First-principles data

- Pd₂LaSb₂ (P4/nmm, #129): r²SCAN a-axis length 4.698 angstrom, cell length c 10.41 angstrom, theoretical density 8.602 g/cm^3, mean NN distance 2.805 angstrom, separation of the closest pair of atoms 2.606 angstrom [lab value: a = 4.568, c = 10.266 Å (CaBe2Ge2 type, polycrystal, x-ray diffraction)]
- Rh₂LiSi₂ (P4/mbm, #127), Si-site Sb, 1/12 substitution: r²SCAN a-axis length 7.062 angstrom, cell length c 2.759 angstrom, avg. dopant–NN distance (11 neighbors) 2.707 angstrom, change in average atomic volume 2.882 %